## reaction MoHCp(CO)3* → MoHCp(CO)2* + CO* on Mo(110) precovered with 9.1 NH per nm², 1.75 nm² of surface per periodic cell
r2SCAN+rVV10//rev-vdW-DF2 results
remark: the same calculation in rev-vdW-DF2 missed its lab check on clean surfaces' barriers; the layer has a lower arrangement that the search missed
energy of the transition state relative to the gas-phase reactant: -4.51 eV
energy of the transition state less that on the clean surface, both relative to the gas: 1.46 eV

## 4H-SiC (P63mc), B on C's site next to Ga on Si's site, in its lowest form at each charge
r2SCAN results
remark: the pair may not be bound; not checked against measurements
relaxation volume (charge -2, Fermi level at the valence band top): 9.6 Å³
relaxation volume (charge -2, Fermi level at the conduction band bottom): 8.9 Å³
slope of the formation energy with tensile biaxial strain in the (001) plane (charge -2, Fermi level at the valence band top): -181 meV/%
slope of the formation energy with tensile strain under uniaxial stress along [100] (charge -2, Fermi level at the valence band top, minimum over orientations): -77 meV/%
slope of the formation energy with tensile strain under uniaxial stress along [100] (charge -2, Fermi level at the valence band top, maximum over orientations): -70 meV/%

## ditungsten carbide (W2C) (#162), Pt at the W position, chemical-potential range limited by precipitation of the pure elements or by vacancies forming spontaneously, without other compounds as competing phases
PBEsol on r2SCAN geometries results
remark: not checked against measurements
solution energy (W-rich, Pt from bulk Pt): 1.44 eV
solution energy (C-rich, Pt from bulk Pt): 1.34 eV

## In-Ga-Zn oxide (amorphous, 3:2:1 metal atomic ratio), O atom (neighbours Ga at 1.80 Å (which has 4 O), Ga at 1.89 Å (3 O), Zn at 1.94 Å (4 O); 3.0 Å from the defect) at an O vacancy (charge 0; the missing O was bonded to 1 In, 1 Ga and 1 Zn; nearest metals Zn at 1.5 Å, Ga at 1.7 Å, In at 2.5 Å, In at 3.1 Å and Ga at 3.4 Å)
LAK with a full core hole on r2SCAN geometries results
remark: such values missed their lab check; a learned potential made the glass
shift of the onset of the O K-edge absorption (relative to the same atom without the defect): -0.48 eV
shift of the centroid of the O K-edge absorption (relative to the same atom without the defect): 0.08 eV

## polar orthorhombic (Pca21) ZrO2 with Se on 3.12% of the anion sites, stress-free, Zr32O62Se2 cell, single domain, axis 1 the long one and 3 along the polarization as counted from fluorite
r2SCAN results
remark: not checked against measurements
piezoelectric constant d33: -2.4 pm/V
piezoelectric constant d31: -1.8 pm/V
piezoelectric constant d32: -6.0 pm/V
piezoelectric constant d15: -3.7 pm/V
piezoelectric constant d24: 11.7 pm/V
piezoelectric constant d33,f of a clamped film (along c): -5.05 pm/V

## glassy In2O3, O atom (neighbours In at 2.10 Å (which has 4 O), In at 2.17 Å (5 O), In at 2.24 Å (6 O), In at 2.41 Å (5 O); 2.57 Å from the defect) at an O vacancy (charge +2; the missing O was bonded to 3 In; nearest metals In at 2.2 Å, In at 2.4 Å, In at 2.6 Å, In at 3.0 Å and In at 3.4 Å)
r2SCAN with half a core hole results
remark: such values missed their lab check; a learned potential made the glass
shift of the onset of the O K-edge absorption (relative to the same atom without the defect): -0.13 eV
shift of the centroid of the O K-edge absorption (relative to the same atom without the defect): -0.04 eV

## aluminum (Al) (#225), random distribution of Ge on the Al sublattice, 25.0 defects per 100 lattice sites
r2SCAN on PBEsol geometries results
rough share of the projected density of states at the Fermi level (on Al): 56 %
rough share of the projected density of states at the Fermi level (on Ge): 44 %

## HfO2 (Pca21), La on Hf's site next to Mg on Hf's site, charge 0, spin 1/2, about C1 symmetry, nucleus: Mg with 7 O at 2.00 to 2.46 Å, part of the defect, 2.46 Å from the atom with the most spin
DD-PBE0 on HSE06 geometries results
remark: the electron may be partly the host's own
quadrupole coupling eQVzz/h of ²⁵Mg: 9.25 MHz
net spin on the atom (in its Voronoi cell): -0.001 electrons

## the gas-phase protolysis B(CH3)2(OH) + H2O → B(CH3)(OH)2 + CH4
transition-state theory with Eckart tunneling on ωB97M-V//ωB97X-D3(BJ) results
remark: this method missed its lab check on rates
log10 of the rate constant in cm³ molecule⁻¹ s⁻¹ (100 °C, high-pressure limit): -30.8
log10 of the rate constant in cm³ molecule⁻¹ s⁻¹ (200 °C, high-pressure limit): -27.2
log10 of the rate constant in cm³ molecule⁻¹ s⁻¹ (300 °C, high-pressure limit): -24.8
log10 of the rate constant in cm³ molecule⁻¹ s⁻¹ (400 °C, high-pressure limit): -23.1

## zinc-blende indium phosphide, antisite P on the In sublattice neighboring Mg at the In position, charge 0, C1 symmetry, local vibrational mode: the 2nd highest of 12 found about its light atoms
r2SCAN results
remark: further local modes may be missing
harmonic wavenumber: 372 cm-1
harmonic wavenumber (64-site cell, one k-point): 377 cm-1
harmonic wavenumber (²⁶Mg in place of ²⁴Mg at the defect's Mg): 366 cm-1

## SiO2 layer on the (001) surface of silicon, added O atom (bonded to 1 H at 0.96 Å and 1 Si at 1.62 Å with an angle of 118°; 2.7 Å into the amorphous SiO2 from the interface) at a Si dangling bond (backed by three O) with added OH (charge 0; 2.6 Å into the amorphous SiO2 from the interface) in a stack
HSE06 ΔSCF results
remark: atoms' shifts narrowly missed their lab check; one small model of the interface
core-level O 1s binding-energy shift (relative to the mean line inside the amorphous SiO2 without the defect): 0.30 eV

## potassium tantalate (KTaO3) (#221), cubic perovskite, uniaxial tensile stress along [110], all other stress components zero
r2SCAN results
remark: not checked against measurements; run without spin, though a magnetic state lies lower at the highest stress; in r2SCAN an instability sets in before the peak
engineering tensile strain at the peak stress: 37.5 %

## LaAlO3 with an amorphous structure, one Kr atom, at one cell's bottleneck, in a ring of 1 Al, 4 La and 5 O atoms, centred 1.32 Å from the nearest atom of the undisturbed glass, closest contact Kr to O 2.73 Å
r2SCAN on r2SCAN+rVV10 geometries results
remark: not checked against measurements; a learned potential made the glass; bonds of the glass change; a lower path may be missing
barrier to permeation (highest point of the easiest path through the glass, relative to the free gas): 5.17 eV

## CH3 on Ru(0001) + 3.1 Me-amd/nm² precoverage, 1.59 nm² cell, Me-amd: N,N'-dimethylacetamidinate
RPBE//rev-vdW-DF2 results
remark: the same calculation in rev-vdW-DF2 missed its lab check on clean surfaces
adsorption energy (negative if bound): -0.68 eV

## α-Ga2O3 (R-3c), Ce on Ga's site, in the growth that favours it most, with chemical potentials relative to the elements of -4.51 eV for Ce and -0.17 eV for Ga
r2SCAN with HSE06 band edges results
remark: the defect may not keep this charge in a larger cell; not checked against measurements
formation energy with Fermi level at valence band top (charge +2): -0.74 eV

## monoclinic zirconia (#14), N at the O position neighboring Ga at the Zr position, defect charge +3, S = 1/2, O position (3 × Zr, d_avg = 2.09 Å), ~C1 point symmetry
r2SCAN on HSE06 geometries results
net spin on all the Ga atoms: 0.01 electrons
net spin on all the N atoms: 0.52 electrons
net spin on all the O atoms: 0.42 electrons
net spin on all the Zr atoms: 0.04 electrons

## hafnon (hafnium silicate), F at the O position neighboring Al at the Si position, lowest-energy configuration for each charge state
HSE06 results
remark: not checked against measurements
transition level above valence band (+1/0): 0.21 eV
pressure coefficient of the transition level's height above the valence band (+1/0): -5 meV/GPa
pressure coefficient of the transition level's depth below the conduction band (+1/0): 30 meV/GPa

## the reaction HCOOH* → HCOO* + H* on Ir(111) precovered with 1.9 (EtCp) per nm², 1.61 nm² cell
r2SCAN+rVV10//rev-vdW-DF2 results
remark: the same calculation in rev-vdW-DF2 missed its lab check on clean surfaces' barriers; any barrier to entering the layer is left out
energy of the transition state relative to the gas-phase reactant: -0.64 eV

## diamond cubic silicon, Li interstitial defect neighboring Zn on a lattice site, charge 0, spin 1/2, about C1 symmetry, nucleus: Zn with 4 Si at 2.31 to 2.50 Å and 1 Li at 2.38 Å, part of the defect, 2.5 Å from the atom with the most spin
HSE06 results
remark: probably depends on the cell's size; the isotropic part lacks core polarization
principal ⁶⁷Zn hyperfine value (smallest in size): 3.32 MHz
principal ⁶⁷Zn hyperfine value (middle in size): -18.2 MHz
principal ⁶⁷Zn hyperfine value (largest in size): -20.5 MHz

## gas-phase dissociation Cu(nacnac)(NCMe)⁺ (rearranged) → Cu(nacnac)⁺ + MeCN, NCMe: acetonitrile, nacnac: N,N'-dimethyl-2,4-pentanediiminato
ωB97M-V//ωB97X-D3(BJ) results
remark: not checked against measurements
dissociation energy at 0 K: 1.57 eV

## second intermediate formed when HF2⁻ cleaves the Si-Si bond of SiH(SiH3)2-SiH3 (cluster model of silicon) in water, 1 further explicit water, etchant at 1 mol/L, associative path; at this point: with the bond broken and a new group on the center
B3LYP-D4/C-PCM results
Si-Si distance (bond to the leaving group): 3.691 Å
Si-F distance (new bond): 1.679 Å
angle between the new bond and the bond to the leaving group: 172 degrees

## α-quartz silica (#154), Li interstitial defect neighboring Ge at the Si position, lowest-energy configuration for each charge state
HSE06 results
remark: not checked against measurements
change in formation energy at a hydrostatic volume change of -1.5% (charge +1, Fermi level at the valence band top): 18 meV
change in formation energy at a hydrostatic volume change of +1.5% (charge +1, Fermi level at the valence band top): -11 meV
change in formation energy at -2% biaxial strain in the (001) plane (charge +1, Fermi level at the valence band top): 61 meV
change in formation energy at +2% biaxial strain in the (001) plane (charge +1, Fermi level at the valence band top): -26 meV
change in formation energy at -1% strain under uniaxial stress along [100] in the most favourable orientation (charge +1, Fermi level at the valence band top): 2 meV
change in formation energy at +1% strain under uniaxial stress along [100] in the most favourable orientation (charge +1, Fermi level at the valence band top): -9 meV

## Pb2ZrTiO6 (R3m), Pd on Pb's site, on the 3a site with 9 O neighbours at a mean 2.77 Å, with the pure elements as reservoirs
HSE06 results
remark: a lower state may be missing; a hybrid suits this metal reservoir poorly; not checked against measurements
formation energy with Fermi level at valence band top (charge -2): 6.99 eV

## amorphous indium-gallium oxide (1:5 In:Ga), O atom (bonded to 3 Ga; 3.51 Å from the defect) at interstitial H (charge +1; as a hydroxyl; nearest metals Ga at 2.4 Å, Ga at 2.5 Å, Ga at 2.6 Å, Ga at 3.0 Å and Ga at 3.4 Å)
r2SCAN results
remark: not checked against measurements; a learned potential made the glass; without the cell's charged background, about 0.2 eV higher per unit of positive charge; with the core hole its sign may differ
initial-state O 1s binding-energy shift (relative to its element's mean in the defect-free film): -0.38 eV
initial-state O 1s binding-energy shift (relative to the same atom without the defect): 0.04 eV